First-principles data

When K3MoCl6 (potassium molybdenum chloride) (P21/c) is calculated with r²SCAN+U+rVV10, the elastic tensor component C44 is 12.9 GPa, the elastic tensor component C55 is 10.6 GPa, the elastic tensor component C66 is 10.2 GPa, the elastic tensor component C15 is -0.5 GPa, the elastic tensor component C25 is -0.3 GPa and the elastic tensor component C35 is 0.0 GPa.
We ran r²SCAN+rVV10 on C12H10CoN8 (P-1) and found that its elastic tensor component C45 is 2.8 GPa, its elastic tensor component C46 is -3.6 GPa and its elastic tensor component C56 is -2.2 GPa.
We ran r²SCAN on Pd2Pt2Cu5 (P-1) and found that its elastic tensor component C45 is -6.8 GPa, its elastic tensor component C46 is -21.2 GPa and its elastic tensor component C56 is -3.3 GPa.
We ran r²SCAN+rVV10 on C6H16Cl2GeP2 (C2/c) and found that its elastic tensor component C11 is 22.1 GPa, its elastic tensor component C12 is 9.6 GPa, its elastic tensor component C13 is 8.2 GPa, its elastic tensor component C22 is 23.1 GPa, its elastic tensor component C23 is 8.7 GPa and its elastic tensor component C33 is 27.3 GPa.
When C14H14N2O (P-1) is calculated with r²SCAN+rVV10, the elastic tensor component C44 is 6.9 GPa, the elastic tensor component C55 is 4.0 GPa, the elastic tensor component C66 is 9.4 GPa, the elastic tensor component C14 is 1.1 GPa, the elastic tensor component C15 is 0.5 GPa and the elastic tensor component C16 is 0.5 GPa.
We ran r²SCAN on CaNb2O4 (calcium niobium oxide) (Pbcm) and found that its elastic tensor component C44 is 34.7 GPa, its elastic tensor component C55 is 133 GPa and its elastic tensor component C66 is 62.0 GPa.
We ran r²SCAN on SrPdCr2O8 (strontium palladium chromium oxide) (P-3) and found that its elastic tensor component C11 is 37.9 GPa, its elastic tensor component C12 is -9.2 GPa, its elastic tensor component C13 is 27.9 GPa, its elastic tensor component C33 is 82.8 GPa, its elastic tensor component C44 is 31.9 GPa and its elastic tensor component C14 is 14.7 GPa.
We ran r²SCAN on Sm2ReO5 (samarium rhenium oxide) (P4/n) and found that its elastic tensor component C16 is 6.0 GPa.
When Er2Co3Si5 (erbium cobalt silicide) (C2/c) is calculated with r²SCAN, the elastic tensor component C46 is -5.9 GPa.
We ran r²SCAN on InGa5 intermetallic (Cmmm) and found that its elastic tensor component C11 is 61.3 GPa, its elastic tensor component C12 is 46.8 GPa, its elastic tensor component C13 is 49.8 GPa, its elastic tensor component C22 is 74.7 GPa, its elastic tensor component C23 is 42.9 GPa and its elastic tensor component C33 is 73.1 GPa.
We ran r²SCAN+rVV10 on XeF4 (P21/c) and found that its elastic tensor component C44 is 18.0 GPa, its elastic tensor component C55 is 12.5 GPa, its elastic tensor component C66 is 9.9 GPa, its elastic tensor component C15 is 7.2 GPa, its elastic tensor component C25 is -0.3 GPa and its elastic tensor component C35 is -5.5 GPa.
When FeMg2AsO6 (R3) is calculated with r²SCAN+U, the elastic tensor component C11 is 345 GPa, the elastic tensor component C12 is 134 GPa, the elastic tensor component C13 is 105 GPa, the elastic tensor component C33 is 306 GPa, the elastic tensor component C44 is 94.7 GPa and the elastic tensor component C14 is 15.6 GPa.